DFT results

With hybrid DFT (HSE06), we obtain for the ZnTiO3(010) surface in Cmc21 (13.7 Å film) an electron affinity of 3.05 eV. Calculations on the BaAg2GeS4(010) surface in I222 (10.3 Å film) with hybrid DFT (HSE06) yield an electron affinity of 3.63 eV. With HSE12s, we obtain for the ZnAlAsSe(11-20) surface in R3m (4.0 Å film) an electron affinity of 3.05 eV. Calculations on the (11-20) surface of LiBa2CuP2 in P-6m2 (8.6 Å film) with HLE16 yield an electron affinity of 1.86 eV. With DFT (r2SCAN), we obtain for the CdO(11-20) surface in P63/mmc (9.6 Å film) an electron affinity of 4.85 eV. With hybrid DFT (HSE06), we obtain for the ilmenite-type ZnSnO3(10-11) surface (13.1 Å film) an electron affinity of 4.88 eV. With HISS, we obtain for the MgCdZnTe3(010) surface in Imm2 (11.2 Å film) an electron affinity of 3.30 eV. Calculations on the (100) surface of SnGe3 in P2/m (6.8 Å film, hydrogen-capped) with hybrid DFT (HSE06) (remark: doubtful: this k-mesh is coarse for a metal) yield an electron affinity of 4.05 eV.